Relaxed structures from a DFT study of the ligand transfer F* + GeCl4 → Cl* + GeFCl3, which hands Cl to a top Al atom (originally bonded to 2 O and 2 F) on fluorinated α-Al2O3(0001), with 10.2 F per nm²

They can include metastable forms and reference structures, such as a clean host or a free molecule. Learned potentials proposed many of the starting structures, and made any amorphous part.

A slab (Al56Cl4F28GeO70), relaxed in r2SCAN+rVV10 with the first 42 atoms held:
159
Lattice="12.5758 0 0 -6.2879 10.891 0 0 0 27.5" pbc="T T F"
F 8.126 1.446 6.001
F 3.639 3.002 6.001
F -0.848 4.56 6
F 7.23 6.113 6.001
F 2.74 7.672 6
F -1.755 9.225 6
F 6.331 10.783 6
Al 0.031 0.167 7.603
Al 8.114 1.724 7.604
Al 3.624 3.28 7.603
Al -0.867 4.836 7.604
Al 7.217 6.391 7.604
Al 2.726 7.947 7.604
Al -1.766 9.503 7.603
F 8.436 0.029 8.319
F 3.944 1.584 8.319
F -0.547 3.14 8.318
F 7.538 4.697 8.318
F 3.046 6.253 8.318
F -1.445 7.808 8.318
F 6.639 9.364 8.318
O 11.106 0.622 8.385
O 1.325 1.072 8.357
O 6.614 2.178 8.385
O 9.409 2.628 8.357
O 2.123 3.734 8.385
O 4.918 4.184 8.357
O -2.368 5.29 8.385
O 0.427 5.74 8.357
O 5.716 6.846 8.385
O -4.065 7.295 8.357
O 1.225 8.402 8.385
O 4.02 8.852 8.357
O -3.267 9.957 8.384
O -0.472 10.407 8.357
Al 5.508 1.033 9.221
Al 1.017 2.589 9.221
Al 9.102 4.145 9.221
Al 4.61 5.701 9.221
Al 0.118 7.257 9.221
Al -4.372 8.813 9.221
Al 3.712 10.369 9.221
Al 2.663 0.47 9.543
Al 10.746 2.025 9.543
Al 6.256 3.581 9.543
Al 1.764 5.138 9.542
Al -2.727 6.694 9.541
Al 5.357 8.25 9.542
Al 0.865 9.805 9.544
O 4.291 0.109 10.471
O 6.813 0.526 10.492
O 9.608 0.9 10.47
O -0.202 1.665 10.467
O 2.323 2.082 10.487
O 5.12 2.455 10.468
O 7.882 3.22 10.469
O 10.406 3.635 10.485
O 0.627 4.011 10.465
O 3.39 4.778 10.467
O 5.915 5.194 10.486
O 8.711 5.566 10.463
O -1.101 6.335 10.466
O 1.424 6.751 10.488
O 4.22 7.124 10.466
O 6.983 7.891 10.464
O -3.067 8.306 10.487
O -0.271 8.68 10.469
O 2.491 9.446 10.47
O 5.016 9.861 10.488
O -4.761 10.236 10.467
Al 0.015 0.01 11.294
Al 8.098 1.565 11.304
Al 3.609 3.122 11.295
Al -0.885 4.678 11.29
Al 7.201 6.235 11.29
Al 2.71 7.79 11.296
Al -1.782 9.344 11.3
Al 5.378 1.029 11.825
Al 0.886 2.585 11.819
Al 8.965 4.14 11.818
Al 4.476 5.698 11.819
Al -0.013 7.254 11.822
Al -4.504 8.812 11.818
Al 3.577 10.367 11.823
O 11.152 0.516 12.629
O 1.103 0.929 12.648
O 6.665 2.07 12.637
O -0.626 3.248 12.647
O 2.171 3.626 12.627
O 4.694 4.043 12.645
O 7.452 4.806 12.645
O -2.321 5.178 12.615
O 0.205 5.595 12.644
O 2.966 6.364 12.65
O 5.76 6.741 12.625
O 8.285 7.156 12.638
O 1.269 8.297 12.635
O 3.795 8.71 12.649
O 6.56 9.476 12.648
O -3.216 9.85 12.631
O 8.356 0.141 12.663
O 3.865 1.693 12.651
O 9.186 2.485 12.654
O -1.524 7.92 12.652
O -0.69 10.263 12.662
Al 2.73 0.568 13.583
Al 10.814 2.124 13.578
Al 6.319 3.683 13.584
Al 1.831 5.236 13.576
Al -2.669 6.79 13.571
Al 5.422 8.352 13.576
Al 0.934 9.91 13.592
Al 12.461 0.007 13.888
Al 7.968 1.567 13.907
Al 3.477 3.118 13.888
Al -1.016 4.667 13.877
Al 7.064 6.234 13.881
Al 2.576 7.787 13.892
Al -1.91 9.337 13.899
O 2.37 1.977 14.734
O 10.455 3.529 14.73
O 5.96 5.094 14.732
O -1.334 6.18 14.738
O 1.468 6.642 14.73
O -3.026 8.198 14.732
O 5.064 9.757 14.727
O 6.854 0.428 14.753
F 9.531 1.007 14.823
O -0.421 1.521 14.761
F 5.053 2.577 14.779
O 7.671 3.092 14.772
F 0.55 4.125 14.799
O 3.171 4.634 14.759
F 8.639 5.695 14.757
F 4.141 7.238 14.803
O 6.762 7.747 14.757
F -0.354 8.769 14.841
O 2.273 9.302 14.77
F -4.836 10.35 14.799
O -2.216 10.854 14.77
Al 5.351 0.882 15.533
Al 0.869 2.43 15.517
Al 8.964 4.016 15.505
Al 4.46 5.542 15.517
Al -0.041 7.056 15.511
Al -4.523 8.652 15.515
Al 3.571 10.204 15.525
F 5.209 1.297 17.106
F 0.846 2.7 17.121
F 9.001 4.489 17.065
F 4.44 5.816 17.121
F -0.093 7.109 17.136
F -4.54 8.941 17.117
F 3.637 10.43 17.138
Cl 0.609 9.697 17.995
Cl 8.168 2.057 18.231
Ge 7.491 0.364 19.316
Cl 5.843 0.921 20.504
Cl 2.767 10.537 20.532

A slab (Al56Cl4F28GeO70), relaxed in r2SCAN+rVV10 with the first 42 atoms held:
159
Lattice="12.5758 0 0 -6.2879 10.891 0 0 0 27.5" pbc="T T F"
F 8.126 1.446 6.001
F 3.639 3.002 6.001
F -0.848 4.56 6
F 7.23 6.113 6.001
F 2.74 7.672 6
F -1.755 9.225 6
F 6.331 10.783 6
Al 0.031 0.167 7.603
Al 8.114 1.724 7.604
Al 3.624 3.28 7.603
Al -0.867 4.836 7.604
Al 7.217 6.391 7.604
Al 2.726 7.947 7.604
Al -1.766 9.503 7.603
F 8.436 0.029 8.319
F 3.944 1.584 8.319
F -0.547 3.14 8.318
F 7.538 4.697 8.318
F 3.046 6.253 8.318
F -1.445 7.808 8.318
F 6.639 9.364 8.318
O 11.106 0.622 8.385
O 1.325 1.072 8.357
O 6.614 2.178 8.385
O 9.409 2.628 8.357
O 2.123 3.734 8.385
O 4.918 4.184 8.357
O -2.368 5.29 8.385
O 0.427 5.74 8.357
O 5.716 6.846 8.385
O -4.065 7.295 8.357
O 1.225 8.402 8.385
O 4.02 8.852 8.357
O -3.267 9.957 8.384
O -0.472 10.407 8.357
Al 5.508 1.033 9.221
Al 1.017 2.589 9.221
Al 9.102 4.145 9.221
Al 4.61 5.701 9.221
Al 0.118 7.257 9.221
Al -4.372 8.813 9.221
Al 3.712 10.369 9.221
Al 2.663 0.47 9.543
Al 10.745 2.025 9.544
Al 6.256 3.581 9.543
Al 1.765 5.138 9.54
Al -2.728 6.693 9.543
Al 5.359 8.25 9.542
Al 0.866 9.806 9.543
O 4.29 0.106 10.47
O 6.814 0.522 10.489
O 9.608 0.899 10.471
O -0.203 1.664 10.469
O 2.32 2.083 10.484
O 5.12 2.454 10.464
O 7.882 3.222 10.468
O 10.406 3.636 10.486
O 0.626 4.011 10.465
O 3.389 4.781 10.46
O 5.917 5.196 10.484
O 8.711 5.568 10.468
O -1.102 6.335 10.466
O 1.423 6.75 10.486
O 4.222 7.125 10.466
O 6.985 7.891 10.469
O -3.068 8.307 10.491
O -0.27 8.68 10.469
O 2.493 9.446 10.469
O 5.018 9.861 10.489
O -4.761 10.235 10.47
Al 0.015 0.009 11.297
Al 8.094 1.566 11.303
Al 3.609 3.124 11.289
Al -0.885 4.678 11.289
Al 7.201 6.233 11.297
Al 2.711 7.789 11.292
Al -1.779 9.344 11.3
Al 5.375 1.031 11.825
Al 0.885 2.585 11.818
Al 8.962 4.139 11.824
Al 4.482 5.7 11.814
Al -0.012 7.255 11.819
Al -4.502 8.812 11.823
Al 3.577 10.366 11.823
O 11.153 0.512 12.632
O 3.853 1.695 12.63
O 6.671 2.062 12.623
O -0.628 3.248 12.649
O 2.169 3.626 12.624
O 4.692 4.051 12.627
O -2.324 5.182 12.624
O 0.202 5.596 12.643
O 2.97 6.364 12.641
O 5.766 6.741 12.629
O 1.274 8.295 12.628
O -3.217 9.854 12.641
O 8.356 0.135 12.666
O 1.102 0.929 12.654
O 9.187 2.482 12.652
O 7.452 4.803 12.657
O 8.29 7.154 12.652
O -1.523 7.923 12.651
O 3.799 8.71 12.651
O 6.563 9.474 12.657
O -0.692 10.266 12.664
Al 2.737 0.581 13.582
Al 10.809 2.123 13.577
Al 6.302 3.667 13.596
Al 1.837 5.234 13.563
Al -2.659 6.798 13.573
Al 5.425 8.347 13.582
Al 0.932 9.903 13.592
Al 12.462 0.006 13.891
Al 7.956 1.558 13.903
Al 3.49 3.117 13.881
Al -1.02 4.669 13.878
Al 7.068 6.224 13.891
Al 2.583 7.783 13.882
Al -1.908 9.355 13.901
O 2.369 1.986 14.735
F 5.068 2.587 14.675
O 10.454 3.53 14.732
O 5.959 5.093 14.74
O 1.481 6.634 14.716
O -3.012 8.204 14.738
O 5.066 9.755 14.74
O 6.857 0.415 14.771
F 9.532 1.006 14.819
O -0.425 1.521 14.763
O 7.667 3.079 14.764
F 0.548 4.131 14.794
O 3.171 4.632 14.754
F 8.635 5.683 14.806
O -1.328 6.181 14.753
F 4.148 7.235 14.798
O 6.768 7.744 14.767
F -0.337 8.754 14.808
O 2.271 9.29 14.768
F -4.84 10.347 14.822
O -2.209 10.881 14.776
Al 0.863 2.446 15.497
Al 8.954 3.99 15.511
Al 4.457 5.534 15.518
Al -0.017 7.051 15.503
Al -4.514 8.651 15.513
Al 3.562 10.201 15.515
Al 5.376 0.831 15.637
F 5.338 1.815 16.971
F 0.799 2.741 17.102
F 8.952 4.27 17.117
F 4.422 5.834 17.119
F 0.026 7.156 17.13
F -4.483 8.905 17.127
F 3.527 10.433 17.129
Cl -0.855 9.917 17.432
Cl 2.7 0.994 18.439
Ge -1.89 10.863 19.127
Cl 5.769 1.212 20.113
Cl -2.427 9.227 20.331

A slab (Al56Cl4F28GeO70), relaxed in r2SCAN+rVV10 with the first 42 atoms held:
159
Lattice="12.5758 0 0 -6.2879 10.891 0 0 0 27.5" pbc="T T F"
F 8.126 1.446 6.001
F 3.639 3.002 6.001
F -0.848 4.56 6
F 7.23 6.113 6.001
F 2.74 7.672 6
F -1.755 9.225 6
F 6.331 10.783 6
Al 0.031 0.167 7.603
Al 8.114 1.724 7.604
Al 3.624 3.28 7.603
Al -0.867 4.836 7.604
Al 7.217 6.391 7.604
Al 2.726 7.947 7.604
Al -1.766 9.503 7.603
F 8.436 0.029 8.319
F 3.944 1.584 8.319
F -0.547 3.14 8.318
F 7.538 4.697 8.318
F 3.046 6.253 8.318
F -1.445 7.808 8.318
F 6.639 9.364 8.318
O 11.106 0.622 8.385
O 1.325 1.072 8.357
O 6.614 2.178 8.385
O 9.409 2.628 8.357
O 2.123 3.734 8.385
O 4.918 4.184 8.357
O -2.368 5.29 8.385
O 0.427 5.74 8.357
O 5.716 6.846 8.385
O -4.065 7.295 8.357
O 1.225 8.402 8.385
O 4.02 8.852 8.357
O -3.267 9.957 8.384
O -0.472 10.407 8.357
Al 5.508 1.033 9.221
Al 1.017 2.589 9.221
Al 9.102 4.145 9.221
Al 4.61 5.701 9.221
Al 0.118 7.257 9.221
Al -4.372 8.813 9.221
Al 3.712 10.369 9.221
Al 2.664 0.471 9.542
Al 10.746 2.025 9.544
Al 6.255 3.581 9.543
Al 1.764 5.137 9.541
Al -2.728 6.692 9.543
Al 5.358 8.249 9.542
Al 0.866 9.806 9.542
O 4.29 0.108 10.466
O 6.815 0.522 10.487
O 9.61 0.9 10.47
O -0.202 1.665 10.47
O 2.321 2.084 10.485
O 5.12 2.455 10.464
O 7.883 3.223 10.467
O 10.406 3.636 10.488
O 0.626 4.012 10.467
O 3.387 4.782 10.461
O 5.917 5.197 10.483
O 8.711 5.567 10.47
O -1.102 6.332 10.468
O 1.422 6.749 10.488
O 4.221 7.126 10.467
O 6.985 7.89 10.469
O -3.068 8.306 10.488
O -0.27 8.678 10.466
O 2.494 9.445 10.468
O 5.018 9.862 10.49
O -4.761 10.235 10.468
Al 0.017 0.012 11.296
Al 8.095 1.567 11.299
Al 3.61 3.126 11.294
Al -0.886 4.674 11.294
Al 7.2 6.23 11.297
Al 2.709 7.79 11.294
Al -1.779 9.346 11.291
Al 5.376 1.032 11.827
Al 0.889 2.586 11.822
Al 8.958 4.139 11.827
Al 4.478 5.701 11.815
Al -0.014 7.251 11.818
Al -4.504 8.809 11.819
Al 3.58 10.367 11.82
O 11.155 0.514 12.633
O 3.859 1.696 12.632
O 6.672 2.065 12.619
O 2.17 3.626 12.631
O 4.689 4.058 12.625
O -2.324 5.178 12.632
O 5.762 6.743 12.629
O -1.528 7.916 12.646
O 1.275 8.292 12.624
O -3.22 9.852 12.632
O 8.359 0.137 12.656
O 1.105 0.93 12.655
O 9.188 2.485 12.655
O -0.625 3.25 12.656
O 7.448 4.801 12.662
O 0.203 5.595 12.651
O 2.968 6.366 12.65
O 8.289 7.151 12.651
O 3.8 8.71 12.653
O 6.563 9.476 12.654
O -0.693 10.262 12.653
Al 2.747 0.581 13.58
Al 10.81 2.125 13.58
Al 6.287 3.662 13.61
Al 1.835 5.233 13.572
Al -2.661 6.79 13.575
Al 5.426 8.351 13.576
Al 0.938 9.901 13.573
Al 12.464 0.008 13.89
Al 7.951 1.565 13.894
Al 3.502 3.115 13.891
Al -1.014 4.672 13.889
Al 7.066 6.224 13.887
Al 2.578 7.78 13.887
Al -1.919 9.337 13.881
O 2.379 1.978 14.734
F 5.069 2.641 14.691
O 10.457 3.533 14.742
O 5.961 5.104 14.744
O 1.468 6.641 14.729
O -3.02 8.197 14.734
O 5.065 9.757 14.738
O 6.876 0.412 14.752
F 9.535 1.014 14.809
O -0.422 1.521 14.768
O 7.665 3.077 14.771
F 0.545 4.121 14.822
O 3.162 4.634 14.759
F 8.634 5.68 14.816
O -1.325 6.188 14.761
F 4.138 7.234 14.824
O 6.764 7.745 14.761
F -0.341 8.769 14.779
O 2.273 9.292 14.762
F -4.841 10.347 14.818
O -2.216 10.857 14.767
Al 0.878 2.43 15.504
Al 8.953 3.988 15.508
Al 4.454 5.538 15.509
Al -0.03 7.092 15.516
Al -4.521 8.654 15.506
Al 3.559 10.21 15.505
Al 5.434 0.497 15.742
F -0.719 10.285 16.982
F 0.906 2.641 17.124
F 8.911 4.214 17.126
F 4.441 5.725 17.132
F -0.024 7.262 17.136
F -4.541 8.911 17.12
F 3.52 10.48 17.116
Cl 5.3 2.2 17.349
Cl -2.877 10.708 19.1
Ge 5.11 1.015 19.266
Cl 6.931 0.066 19.635
Cl 4.801 2.589 20.626

A slab (Al56Cl4F28GeO70), relaxed in r2SCAN+rVV10 with the first 42 atoms held:
159
Lattice="12.5758 0 0 -6.2879 10.891 0 0 0 27.5" pbc="T T F"
F 8.126 1.446 6.001
F 3.639 3.002 6.001
F -0.848 4.56 6
F 7.23 6.113 6.001
F 2.74 7.672 6
F -1.755 9.225 6
F 6.331 10.783 6
Al 0.031 0.167 7.603
Al 8.114 1.724 7.604
Al 3.624 3.28 7.603
Al -0.867 4.836 7.604
Al 7.217 6.391 7.604
Al 2.726 7.947 7.604
Al -1.766 9.503 7.603
F 8.436 0.029 8.319
F 3.944 1.584 8.319
F -0.547 3.14 8.318
F 7.538 4.697 8.318
F 3.046 6.253 8.318
F -1.445 7.808 8.318
F 6.639 9.364 8.318
O 11.106 0.622 8.385
O 1.325 1.072 8.357
O 6.614 2.178 8.385
O 9.409 2.628 8.357
O 2.123 3.734 8.385
O 4.918 4.184 8.357
O -2.368 5.29 8.385
O 0.427 5.74 8.357
O 5.716 6.846 8.385
O -4.065 7.295 8.357
O 1.225 8.402 8.385
O 4.02 8.852 8.357
O -3.267 9.957 8.384
O -0.472 10.407 8.357
Al 5.508 1.033 9.221
Al 1.017 2.589 9.221
Al 9.102 4.145 9.221
Al 4.61 5.701 9.221
Al 0.118 7.257 9.221
Al -4.372 8.813 9.221
Al 3.712 10.369 9.221
Al 2.663 0.471 9.542
Al 10.748 2.027 9.543
Al 6.254 3.581 9.545
Al 1.765 5.137 9.543
Al -2.727 6.693 9.541
Al 5.356 8.248 9.544
Al 0.867 9.805 9.542
O 4.29 0.11 10.468
O 6.814 0.526 10.488
O 9.61 0.9 10.469
O -0.202 1.664 10.465
O 2.323 2.079 10.487
O 5.117 2.455 10.471
O 7.881 3.221 10.469
O 10.404 3.64 10.484
O 0.629 4.011 10.463
O 3.391 4.778 10.469
O 5.915 5.193 10.489
O 8.711 5.568 10.467
O -1.103 6.337 10.46
O 1.426 6.752 10.484
O 4.22 7.123 10.471
O 6.983 7.888 10.469
O -3.069 8.305 10.487
O -0.269 8.681 10.466
O 2.493 9.445 10.47
O 5.016 9.862 10.489
O -4.761 10.234 10.466
Al 0.017 0.01 11.292
Al 8.099 1.566 11.296
Al 3.603 3.122 11.303
Al -0.881 4.681 11.292
Al 7.199 6.231 11.294
Al 2.709 7.787 11.299
Al -1.781 9.345 11.291
Al 5.374 1.031 11.822
Al 0.884 2.589 11.823
Al 8.972 4.142 11.82
Al 4.469 5.695 11.828
Al -0.01 7.255 11.815
Al -4.504 8.809 11.818
Al 3.58 10.365 11.82
O 11.152 0.518 12.632
O 6.662 2.068 12.631
O -0.637 3.253 12.624
O 2.18 3.617 12.624
O -2.322 5.183 12.628
O 0.2 5.61 12.628
O 5.762 6.737 12.632
O -1.522 7.92 12.645
O 1.274 8.296 12.63
O 6.56 9.476 12.647
O -3.217 9.848 12.626
O -0.691 10.265 12.65
O 8.358 0.139 12.658
O 1.103 0.93 12.651
O 3.864 1.691 12.661
O 9.186 2.485 12.652
O 4.697 4.039 12.654
O 7.46 4.806 12.654
O 2.959 6.357 12.662
O 8.288 7.152 12.652
O 3.799 8.709 12.654
Al 2.728 0.566 13.583
Al 10.824 2.14 13.572
Al 6.318 3.681 13.577
Al 1.804 5.217 13.608
Al -2.652 6.789 13.569
Al 5.427 8.352 13.574
Al 0.932 9.903 13.581
Al 12.46 0.021 13.884
Al 7.968 1.562 13.89
Al 3.461 3.111 13.903
Al -0.994 4.672 13.886
Al 7.071 6.227 13.889
Al 2.576 7.777 13.891
Al -1.907 9.337 13.882
O 6.857 0.421 14.741
O 10.456 3.538 14.728
F 0.576 4.155 14.676
O 5.966 5.087 14.737
O 1.469 6.652 14.746
O -3.013 8.194 14.726
O 5.075 9.761 14.732
F 9.527 1.011 14.823
O -0.421 1.544 14.758
O 2.371 1.96 14.764
F 5.043 2.559 14.809
O 7.66 3.076 14.765
O 3.178 4.631 14.768
F 8.629 5.677 14.823
O -1.323 6.188 14.758
F 4.146 7.238 14.815
O 6.764 7.744 14.766
F -0.344 8.79 14.802
O 2.275 9.3 14.767
F -4.83 10.334 14.78
O -2.218 10.846 14.761
Al 5.353 0.864 15.525
Al 8.958 3.984 15.503
Al 4.465 5.54 15.513
Al -0.035 7.089 15.52
Al -4.511 8.653 15.495
Al 3.571 10.21 15.498
Al 0.896 2.303 15.665
F 0.845 0.866 16.957
F 0.906 3.334 16.967
F 8.963 4.192 17.125
F 4.482 5.799 17.124
F -0.081 7.382 17.124
F -4.489 8.918 17.106
F 3.631 10.456 17.114
Cl 5.279 1.138 17.576
Cl 11.108 2.253 18.527
Ge 0.252 1.079 18.671
Cl 6.131 10.021 19.277
Cl 1.873 1.918 19.676

A slab (Al56Cl4F28GeO70), relaxed in r2SCAN+rVV10 with the first 42 atoms held:
159
Lattice="12.5758 0 0 -6.2879 10.891 0 0 0 27.5" pbc="T T F"
F 8.126 1.446 6.001
F 3.639 3.002 6.001
F -0.848 4.56 6
F 7.23 6.113 6.001
F 2.74 7.672 6
F -1.755 9.225 6
F 6.331 10.783 6
Al 0.031 0.167 7.603
Al 8.114 1.724 7.604
Al 3.624 3.28 7.603
Al -0.867 4.836 7.604
Al 7.217 6.391 7.604
Al 2.726 7.947 7.604
Al -1.766 9.503 7.603
F 8.436 0.029 8.319
F 3.944 1.584 8.319
F -0.547 3.14 8.318
F 7.538 4.697 8.318
F 3.046 6.253 8.318
F -1.445 7.808 8.318
F 6.639 9.364 8.318
O 11.106 0.622 8.385
O 1.325 1.072 8.357
O 6.614 2.178 8.385
O 9.409 2.628 8.357
O 2.123 3.734 8.385
O 4.918 4.184 8.357
O -2.368 5.29 8.385
O 0.427 5.74 8.357
O 5.716 6.846 8.385
O -4.065 7.295 8.357
O 1.225 8.402 8.385
O 4.02 8.852 8.357
O -3.267 9.957 8.384
O -0.472 10.407 8.357
Al 5.508 1.033 9.221
Al 1.017 2.589 9.221
Al 9.102 4.145 9.221
Al 4.61 5.701 9.221
Al 0.118 7.257 9.221
Al -4.372 8.813 9.221
Al 3.712 10.369 9.221
Al 2.661 0.469 9.543
Al 10.749 2.026 9.541
Al 6.255 3.582 9.543
Al 1.765 5.138 9.543
Al -2.729 6.693 9.545
Al 5.358 8.249 9.543
Al 0.866 9.805 9.54
O 4.288 0.11 10.468
O 6.812 0.526 10.487
O 9.612 0.902 10.465
O -0.201 1.666 10.47
O 2.321 2.082 10.49
O 5.119 2.456 10.467
O 7.883 3.222 10.469
O 10.407 3.638 10.489
O 0.628 4.012 10.469
O 3.392 4.774 10.468
O 5.916 5.19 10.489
O 8.71 5.566 10.471
O -1.102 6.333 10.469
O 1.421 6.751 10.483
O 4.223 7.122 10.463
O 6.984 7.89 10.469
O -3.068 8.304 10.488
O -0.273 8.679 10.466
O 2.491 9.449 10.46
O 5.019 9.864 10.484
O -4.763 10.235 10.47
Al 0.015 0.008 11.299
Al 8.101 1.565 11.29
Al 3.61 3.121 11.296
Al -0.883 4.678 11.295
Al 7.196 6.234 11.305
Al 2.712 7.792 11.29
Al -1.784 9.344 11.293
Al 5.377 1.031 11.819
Al 0.886 2.587 11.821
Al 8.966 4.143 11.822
Al 4.477 5.699 11.825
Al -0.013 7.254 11.818
Al -4.514 8.807 11.827
Al 3.584 10.367 11.814
O 8.361 0.142 12.64
O 11.156 0.518 12.63
O 6.664 2.072 12.626
O 2.17 3.629 12.634
O -2.323 5.18 12.633
O 2.954 6.364 12.623
O 5.772 6.727 12.626
O 1.27 8.294 12.625
O 3.793 8.721 12.627
O -3.222 9.85 12.631
O -0.696 10.262 12.646
O 1.104 0.931 12.654
O 3.867 1.698 12.651
O 9.19 2.487 12.651
O -0.625 3.251 12.657
O 4.697 4.04 12.658
O 7.458 4.802 12.665
O 0.202 5.597 12.651
O 8.289 7.15 12.654
O -1.525 7.918 12.654
O 6.551 9.469 12.661
Al 2.732 0.574 13.575
Al 10.814 2.123 13.582
Al 6.323 3.676 13.585
Al 1.841 5.251 13.573
Al -2.667 6.795 13.577
Al 5.398 8.329 13.606
Al 0.941 9.901 13.561
Al 7.975 1.558 13.879
Al 3.479 3.132 13.892
Al -1.015 4.675 13.889
Al 7.052 6.222 13.907
Al 2.596 7.784 13.883
Al -1.915 9.341 13.887
Al 6.169 10.889 13.891
O 6.866 0.414 14.708
O 2.378 1.982 14.736
O 10.455 3.531 14.743
O 1.471 6.651 14.728
F 4.164 7.265 14.676
O -3.02 8.202 14.738
O 5.062 9.762 14.744
F 9.537 1.009 14.802
O -0.419 1.52 14.769
F 5.045 2.545 14.812
O 7.662 3.064 14.765
F 0.546 4.127 14.816
O 3.174 4.66 14.76
O 5.964 5.066 14.77
F 8.632 5.675 14.817
O -1.325 6.189 14.764
O 6.77 7.744 14.766
F -0.354 8.793 14.814
O 2.268 9.3 14.754
F -4.837 10.352 14.809
O -2.218 10.858 14.761
Al 5.38 0.849 15.514
Al 0.874 2.436 15.5
Al 8.948 3.981 15.511
Al -0.029 7.104 15.498
Al -4.523 8.657 15.512
Al 3.557 10.197 15.518
Al 4.489 5.424 15.665
F 4.331 4.03 17.018
F 4.57 6.471 16.955
F 0.925 2.72 17.111
F 8.905 4.231 17.124
F -0.038 7.335 17.117
F -4.527 8.938 17.12
F 3.52 10.479 17.124
Cl 5.521 0.984 17.572
Cl 2.079 5.66 18.436
Ge 3.735 4.415 18.702
Cl 3.158 2.572 19.488
Cl 5.402 5.192 19.68
